We ran DD-RSH-CAM on a substitutional lithium impurity at the indium site (LiIn) in ordered In0.25Al0.75P (space group P-43m, no. 215) (atomically ordered alloy) and found that its distance from the Li atom to its nearest neighbour, P (charge 0) is 2.37 Å, its displacement of the Li atom from the lattice site (charge 0) is 0.04 Å, its distance from the Li atom to its nearest neighbour, P (charge -1) is 2.37 Å, its displacement of the Li atom from the lattice site (charge -1) is 0.05 Å, its distance from the Li atom to its nearest neighbour, P (charge -2) is 2.40 Å and its displacement of the Li atom from the lattice site (charge -2) is 0.00 Å.